Simulation summary

Within r²SCAN+D3(BJ)-ATM, Zn_Pt⁰ (8-fold site) in La2Pt3Zn4In (No. 115) (cell size N_atoms = 30) is found to have a DOS near EF (about ±0.4 eV) of 0.521 states/eV per atom. Within HSE, MnFeCo3Pd3 (No. 12) is found to have a DOS near EF (about ±0.4 eV) of 0.249 states/eV per atom, an electron spin polarization in an energy window around EF of -16.82 % and a maximum local spin moment of 4.120 μ_B.